Computed values

Task: estimate the HSE06 result for Cu_ad on free-standing ML 2H-MoSe₂ (remark: the defect holds the carrier little better than the perfect sheet does; such values missed their lab check).
Answer: transition level above valence band (0/-1) 2.18 eV, transition level below conduction band (0/-1) -0.20 eV and transition level relative to the vacuum level (0/-1) -3.55 eV

Q: What does transition-state theory with Eckart tunneling on ωB97M-V//ωB97X-D3(BJ) give for the gas-phase ligand exchange Mo(CH2CHCH2)Cp(CO)2 + Zn(C2H5)2 → Mo(C2H5)Cp(CO)2 + Zn(CH2CHCH2)(C2H5) (remark: not checked against measurements)?
A: The log10 of the reaction probability per collision (100 °C, high-pressure limit) is -23.3, the log10 of the reaction probability per collision (200 °C, high-pressure limit) is -19.8, the log10 of the reaction probability per collision (300 °C, high-pressure limit) is -17.6 and the log10 of the reaction probability per collision (400 °C, high-pressure limit) is -16.0.

Task: estimate the optB88-vdW//r2SCAN+rVV10 result for the reaction O-H* + Ru(tmm)(CO)3 → O-Ru(CO)3(tmm·H)* (Ru(tmm)(CO)3 = tricarbonyl(trimethylenemethane)ruthenium) at a full inhibitor layer of 2,2,6,6-tetramethyl-3,5-heptanedione (enol) (bound by Hthd + OH* → C11H19O2* + H2O; 1.4 per nm²) on amorphous SiO2 with 4.1 OH per nm² (1.45 nm² cell) (remark: not checked against measurements; one patch of a glass that a learned potential made; the reference layer relaxed to a lower form; the slab has a lower form).
Answer: reaction energy (from the separated reactants to the adsorbed products) 0.32 eV

Task: estimate the PBEsol result for Y:ZrO₂ in the antipolar Pbca phase, 6.25 cation% Y, with compensating V_O on 1.56% of O sites (coherent with the (001) plane of the polar phase at -2% biaxial strain, in its own most stable orientation, one SQS supercell (Zr₃₀Y₂O₆₃)) (remark: not checked against measurements).
Answer: shortest edge of the pseudocubic cell 4.964 Å, middle edge of the pseudocubic cell 5.160 Å and longest edge of the pseudocubic cell 5.270 Å

Q: What does r2SCAN-D4//ωB97X-D3(BJ) give for the gas-phase dissociative ionization e⁻ + HfCp2Me2 → HfCpMe2 + Cp⁺ + 2 e⁻ (remark: not checked against measurements)?
A: The thermochemical threshold energy at 0 K is 12.45 eV.

Task: estimate the r2SCAN+rVV10 result for one triplet O2 molecule in amorphous SiCN:H with a hydrogen content of 39 at.% (simulation cell Si₃₆N₂₂C₂₈H₅₄) (at the TS, bottleneck of one cell, d(center–nearest atom) = 2.02 Å in the unperturbed host, guest–host d_min = 2.09 Å for O···H) (remark: the glass is a bond-switching model; the search can miss sites where the gas takes an electron or reacts).
Answer: Bader charge of the molecule -0.07 e, share of the free molecule's spin that stays on it 0.97, bond length in the molecule 1.227 Å, largest displacement of an atom of the glass 0.59 Å and strain energy of the glass 0.13 eV

Task: estimate the r2SCAN + dilute-defect thermodynamics result for a copper-on-aluminum antisite defect (Cu_Al) in AlCu (C2/m, monoclinic) (mult. 4, site sym. m, lowest such form obtained, beta = 125°) (remark: not checked against measurements).
Answer: effective (Arrhenius) formation energy at 300 °C (stoichiometric crystal) 0.77 eV, effective (Arrhenius) formation energy at 300 °C (0.2 at.% excess Al) 1.29 eV and effective (Arrhenius) formation energy at 300 °C (0.2 at.% excess Cu) 0.34 eV

Task: estimate the ωB97M-V without VV10//ωB97X-D3(BJ) result for gaseous SiMe3(NEtMe) (name: (ethylmethylamino)trimethylsilane) (remark: not checked against measurements).
Answer: mean static electronic polarizability 16.3 Å³